{"compound": "Sr4Zr4O11", "space_group": "Pm", "method": "r2SCAN", "m_h* (37° from a*) [m0]": 0.30, "hole effective mass along b [m0]": 0.39, "hole effective mass at 37 degrees from the crystallographic c direction [m0]": 0.48}
{"compound": "TlPaTeO6", "space_group": "P-31c", "method": "r2SCAN", "ab-plane hole mass [m0]": 1.3, "hole effective mass along c [m0]": 0.60}
{"compound": "C15H16N2", "space_group": "P-1", "method": "r2SCAN+rVV10", "hole effective mass along a direction 10° from [10−1] [m0]": 1.6, "hole effective mass along a direction 26° from [101] [m0]": 7.9, "hole effective mass m_h* at 17° from the b* axis [m0]": 11}
{"compound": "CuPtIrS4", "space_group": "Imma", "method": "r2SCAN", "hole effective mass along b [m0]": 0.91, "hole effective mass along c [m0]": 0.96, "a-axis hole mass m_h,a [m0]": 2.5}